Within PBE0-D3(BJ)//ωB97X-D3(BJ), the gas-phase dissociative electron attachment e⁻ + GeCpCl3 → GeCpCl2⁻ (rearranged) + Cl (remark: not checked against measurements) is found to have a thermochemical threshold energy at 0 K of 0.50 eV.
Within r²SCAN on HSE06 geometries, a H interstitial (H_{i}) in α-gallium nitride (charge 0, spin 1/2, about C3v symmetry, nucleus: N with 4 Ga at 1.94 to 1.98 Å and 1 H at 2.14 Å, 2.14 Å from the atom with the most spin, mean of 3 alike) (remark: this charge is never the stable one) is found to have a quadrupole coupling eQVzz/h of ¹⁴N of 0.17 MHz and a net spin on the atom (in its Voronoi cell) of 0.063 electrons.
Ru on the Ta site (Ru_{Ta}) in LiNbO3-type lithium tantalate was studied in r²SCAN with HSE06 band edges (remark: such peaks were too low in GaN), where its emission peak if radiative (hole capture at charge -1) equals 2.29 eV.
A Zn atom (bonded to 4 O; 3.83 Å from the defect) at an O vacancy (charge 0; the missing O was bonded to 2 Ga and 1 Zn; nearest metals Ga at 1.5 Å, Ga at 1.6 Å, Zn at 2.0 Å, Zn at 2.7 Å and Zn at 3.6 Å) in amorphous Ga-Zn-O with Ga:Zn = 1:2 was studied in r2SCAN (remark: such values missed their lab check; a learned potential made the glass), where its quadrupole coupling C_Q of ⁶⁷Zn equals -22.3 MHz and its field-gradient asymmetry η equals 0.45.
Within rev-vdW-DF2, an ordered monolayer of the phosphonic acid C12H24F3O3P (R-PO(OH)2 → RPO3H* + ½ H2, R = 12,12,12-trifluorododecyl) on clean Ru(0001) single-crystal surface (coverage 4.54 molecules nm⁻², 2 per surface cell) (remark: this kind of calculation missed its lab check; such tilts were far too large) is found to have a mean tilt of the tails from the surface normal of 36 degrees.
A vacancy of N next to interstitial H in beta-Si3N4 [P63/m] (charge +2, on the N site with 3 Si at 1.73 Å, atom: N with 3 Si at 1.66 to 1.77 Å, 2.8 Å from the defect) was studied in r2SCAN, where its Bader charge of N (ground state) equals -2.29 e and its change in the Bader charge of N (from the perfect crystal) equals 0.02 e.
the reaction SiHCl3* → SiHCl2* + Cl* on Ru/Si-terminated CsCl-type RuSi(110) was studied in optB88-vdW//rev-vdW-DF2 (remark: the same calculation in rev-vdW-DF2 missed its lab check; it probably has a faster way to split; DFT didn't follow the whole path), where its activation barrier from the adsorbed reactant equals 0.66 eV and its energy of the transition state relative to the gas-phase reactant equals 0.23 eV.
SnCl4 adsorbed on amorphous Al2O3 with 7.2 OH/nm² (1.11 nm² surface unit cell) was studied in r²SCAN+rVV10 (remark: one patch of a glass that a learned potential made; the slab has a lower form), where its shortest distance from the molecule's Sn to the surface's O equals 2.19 Å, its shortest distance from the molecule's Cl to the surface's H equals 2.57 Å, its elongation of the molecule's most stretched Sn-Cl bond on adsorption equals 4 % and its net Bader charge of the adsorbed molecule equals -0.15 e.
the second transition state in the aqueous cleavage of the Si-N bond of SiF3-NHSiH3 (a cluster model of silicon nitride) by HF with acetic acid (3 further explicit waters, etchant at 1 mol/L, its parts already together, associative path; at this point: 2 H transfers) was studied in B3LYP-D4/C-PCM, where its Si-N distance (bond to the leaving group) equals 1.773 Å and its magnitude of the imaginary frequency equals 916 cm-1.
HNEtMe adsorbed on α-cristobalite SiO2(101) with 4.9 single silanols per nm² (undissociated, 0.61 molecules/nm²) was studied in ωB97M-V//r²SCAN+rVV10 (remark: the same calculation in r2SCAN+rVV10 missed its lab check; at best metastable, as a reacted form is lower in r2SCAN+rVV10), where its adsorption energy (negative if bound) equals -0.89 eV.
Zr on the Cd site (Zr_{Cd}) in hexagonal cadmium sulfide (under the most favourable growth conditions for the dopant, Δμ_Zr = -2.38 eV and Δμ_Cd = 0 eV relative to the elemental phases) was studied in r²SCAN+rVV10 with HSE06 band edges + a polaron self-interaction correction (remark: not checked against measurements), where its formation energy with Fermi level at valence band top (charge +1) equals -0.12 eV.
A Zn atom (neighbours O at 2.00, 2.01, 2.02, 2.19 and 2.45 Å; H at 1.72 Å; nearest metal Ga at 2.95 Å; 1.72 Å from the defect) at interstitial H (charge 0; as H on metal; nearest metals Zn at 1.7 Å, Zn at 1.8 Å, Ga at 3.2 Å, Ga at 3.3 Å and Ga at 3.3 Å) in amorphous Ga-Zn-O with Ga:Zn = 1:1 was studied in r2SCAN (remark: a learned potential made the glass; the structure isn't a minimum in HSE06; this form is never the stable one in HSE06), where its net s spin on the atom (in its PAW sphere) equals -0.008 electrons, its net p spin on the atom (in its PAW sphere) equals 0.000 electrons and its net d spin on the atom (in its PAW sphere) equals 0.093 electrons.
Within scalar-relativistic r²SCAN, an isolated pair of neutral Fe and Rb atoms (lowest electronic state found, classical scattering by the repulsive part of the potential, Fe striking Rb at rest, by laboratory energy) (remark: not checked against measurements) is found to have a nuclear stopping cross section (at 165 eV) of 299 eV Å², a nuclear stopping cross section (at 496 eV) of 563 eV Å², a nuclear stopping cross section (at 1653 eV) of 1040 eV Å² and a nuclear stopping cross section (at 4960 eV) of 1570 eV Å².
An In atom (bonded to 6 O; 3.16 Å from the defect) at interstitial H (charge +1; as a hydroxyl; nearest metals In at 2.6 Å, Zn at 2.6 Å, In at 2.7 Å, In at 3.1 Å and In at 3.2 Å) in amorphous In-Zn-O with In:Zn = 2:1 was studied in r2SCAN (remark: such values missed their lab check, which had only other elements; a learned potential made the glass; includes a lasting rearrangement of the glass; the sign means little, as η is near 1), where its quadrupole coupling C_Q of ¹¹⁵In equals -286 MHz and its field-gradient asymmetry η equals 0.96.
cyclo[C(CH2)CHCHCHCH]* → cyclo[C(CH)CHCHCHCH]* + H* on Rh(211) was studied in harmonic transition-state theory on r²SCAN+rVV10//rev-vdW-DF2 (remark: the same calculation in rev-vdW-DF2 missed its lab check on barriers; the slab's lower magnetic state isn't used), where its log10 of the forward rate constant in s⁻¹ (200 °C) equals 6.0, its log10 of the forward rate constant in s⁻¹ (300 °C) equals 7.2, its log10 of the forward rate constant in s⁻¹ (400 °C) equals 8.0, its log10 of the backward rate constant in s⁻¹ (300 °C, per site at unit coverages) equals 7.9 and its log10 of the reaction probability per collision from the gas (300 °C) equals 0.0.
Within transition-state theory on HSE06-D3(BJ)//r²SCAN+rVV10, the reaction SiH2Cl2(g) → SiHCl2* + H* (dissociative adsorption) at the two atoms of one dimer (bare Si and bare Si) on clean Si(001)-2×1, strained by −1.5% in its plane (2.29 nm² cell) (remark: r2SCAN+rVV10 missed its lab check on barriers) is found to have a log10 of the rate of crossing the barrier in s⁻¹ (from the gas at 1 Torr, per free site, 400 °C) of 3.5, a log10 of the rate of crossing the barrier in s⁻¹ (from the gas at 1 Torr, per free site, 600 °C) of 3.0, a log10 of the rate of crossing the barrier in s⁻¹ (from the gas at 1 Torr, per free site, 800 °C) of 2.8, a log10 of the rate of crossing the barrier in s⁻¹ (from the gas at 1 Torr, per free site, 1000 °C) of 2.6, a log10 of the rate constant of crossing the barrier in s⁻¹ (from the adsorbed state, 400 °C) of 9.8 and a log10 of the rate constant of crossing the barrier in s⁻¹ (from the adsorbed state, 600 °C) of 10.3.
the gas-phase reaction CH3CH2OH + cyclo[OSiH2OSiH2OSiH2OSiH2] → CH3CH2OSiH2OSiH2OSiH2OSiH2OH (second reactant: a molecular model of a siloxane ring of four Si; surface modeled: silica) was studied in transition-state theory with Eckart tunneling on ωB97M-V//ωB97X-D3(BJ) (remark: not checked against measurements), where its log10 of the reaction probability per collision (100 °C, high-pressure limit) equals -18.3, its log10 of the reaction probability per collision (200 °C, high-pressure limit) equals -15.7, its log10 of the reaction probability per collision (300 °C, high-pressure limit) equals -14.0 and its log10 of the reaction probability per collision (400 °C, high-pressure limit) equals -12.8.
Within DD-r²SCAN, the F-vacancy pair (F_{i}–Va_{Ge}) in zinc-blende Si0.5Ge0.5 (atomically ordered alloy, net magnetization 0 μB/cell (q = +1), 1 μB/cell (q = 0)) (remark: the same atoms are lower as another defect; one charge is never the lowest (negative U)) is found to have a mass-weighted displacement ΔQ between the charge states (+1/0) of 2.54 amu^½ Å and a largest displacement of an atom between the charge states (+1/0) of 0.19 Å.
the reaction Ti(CH3CH(CH3)O)4(g) + 3 Al(C2H5)3(g) → Al3Ti(s) + 4 CH3C(CH3)O(g) + 9 C2H4(g) + 13/2 H2(g) was studied in ωB97M(2) with measured sublimation enthalpies and rev-vdW-DF2's formation energy of the solid (remark: the same calculation in ωB97M-V missed its lab check), where its reaction enthalpy at 298 K equals 12.38 eV.
the gas-phase dissociative electron attachment e⁻ + InMe2Br → InMeBr⁻ + CH3 was studied in PBE0-D3(BJ)//ωB97X-D3(BJ) (remark: not checked against measurements), where its thermochemical threshold energy at 0 K equals 0.48 eV.
Within r2SCAN, interstitial F at the Σ3 (111)[1-10] symmetric tilt grain boundary in CsCl-type RuAl (1.62 solute atoms per nm²) (remark: not checked against measurements) is found to have a segregation energy from the same sort of site in bulk RuAl (negative if bound) (most stable site) of -2.42 eV.
Within r²SCAN-D4//PBE0-D3(BJ), the gas-phase reaction W(NtBu)2(OtBu)2 → W(NtBu)2(OtBu) + OtBu (remark: not checked against measurements) is found to have a bond dissociation enthalpy at 298 K of 423.6 kJ/mol.
tetragonal (P42/nmc) Hf0.5Zr0.5O2 with Si on 6.25% of the cation sites (clamped to the polar phase's (001) plane at 0% biaxial strain, in its own lowest orientation, one quasi-random Hf15Zr15Si2O64 cell) was studied in r²SCAN+rVV10 (remark: not checked against measurements; the tetragonal cell is distorted, and is tetragonal only on average), where its shortest edge of the pseudocubic cell equals 5.023 Å, its middle edge of the pseudocubic cell equals 5.043 Å and its longest edge of the pseudocubic cell equals 5.294 Å.
A surface Ti atom (bonded to 2 H and 8 Si, and to C of the adsorbate; level with the adsorbate-free surface's top heavy atom) beside reacted Sn(NMe2)4 (split into C2H6NSn (on Si and Ti), 2 × C2H6N (on Ti) and C2H6N (on Si)) on clean C54-TiSi2(001) (adsorbate coverage of 0.64 per nm²) was studied in RPBE ΔSCF on r²SCAN+rVV10 geometries (remark: its lab check passed, but had no case like this; the thin slab distorts; the surface is metastable, as it has a lower form; its calibration, in a metal, may not carry over; other products may be lower), where its core-level Ti 2p3/2 binding energy (from the Fermi level, calibrated to one measured line) equals 453.85 eV.
Within r²SCAN+rVV10, Ni_3 on 2D hexagonal BN (monolayer) (not reacted with the substrate) (remark: this method missed its lab check) is found to have an energy of the heaped or upright form less the flat-lying form of -0.62 eV.
Within r²SCAN with HSE06 band edges, Hf on the Si site (Hf_{Si}) in disilicon dinitride oxide [No. 36] (remark: spin-orbit coupling matters here, and is left out; less sure for a partly filled d or f shell; the host's gap may be too narrow) is found to have a transition level above valence band (0/-2) of 5.47 eV and a transition level below conduction band (0/-2) of 1.15 eV.
The (201) surface of RhSi [Pnma] (outer planes as cut: Si/Si/Rh/RhSi at depths of 0.0/0.4/0.7/1.0 Å, axes: 5.6 × 3.1 × 6.4 Å) was studied in rev-vdW-DF2 (remark: not checked against measurements), where its work function equals 5.05 eV.
A free-standing [10-10] nanowire (d = 0.87 nm) of osmium [No. 194] (20 atoms/cell) was studied in PBEsol + non-self-consistent spin-orbit coupling on rescaled r²SCAN geometries (remark: functionals differ widely on its moments), where its density of states at the Fermi level equals 1.35 states/(eV atom).
Within PBEsol, the band of the Al-N stretch of NH2 bonded to Al (mixed with the motion of the slab's own bonds; one mode per cell) at the reacting site after the step N-H* + Hf(NMe2)4 → N-Hf(NMe2)3* + HNMe2 on (NH2 + H)/AlN(10-10) at full coverage (one NH2 atop each surface Al, one H atop each surface N) (0.9 nm² supercell) (remark: not checked against measurements; the product may have lower forms) is found to have an infrared intensity (per cell, field normal to the surface) of 13 km/mol.
The reaction [CH3O3S]* + HfCl4 → Cl* + [CH3O3S]HfCl3* at a full inhibitor layer of methanesulfonic acid (bound by MeSO3H → CH3SO3* + ½ H2; 5.4 per nm²) on bare Cu(111) (1.48 nm² cell, gas at 10 Pa) was studied in transition-state theory on r²SCAN+rVV10 (remark: not checked against measurements; the reference layer relaxed to a lower form; with estimated vibrations), where its log10 of the net rate per site in s⁻¹, ignoring competing reactions (150 °C) equals -1.4, its log10 of the net rate per site in s⁻¹, ignoring competing reactions (250 °C) equals -0.9 and its log10 of the net rate per site in s⁻¹, ignoring competing reactions (350 °C) equals -0.6.
Within harmonic transition-state theory on r²SCAN+rVV10//rev-vdW-DF2, the reaction SiCl* + H* → HCl* + Si* on Si-terminated NiSi2(111) (remark: the same calculation in rev-vdW-DF2 missed its lab check on barriers) is found to have a log10 of the forward rate constant in s⁻¹ (200 °C, per site at unit coverages) of -2.2, a log10 of the forward rate constant in s⁻¹ (300 °C, per site at unit coverages) of 0.5, a log10 of the forward rate constant in s⁻¹ (400 °C, per site at unit coverages) of 2.4 and a log10 of the backward rate constant in s⁻¹ (300 °C, per site at unit coverages) of 8.4.
interstitial Ru in amorphous SiBCN containing 8% H (Fermi level in the centre of the gap) was studied in PBEsol on r²SCAN geometries (remark: not checked against measurements; the glass is a bond-switching model; the guest binds to a flaw of the glass in some cells), where its most stable charge state equals 0.00 e.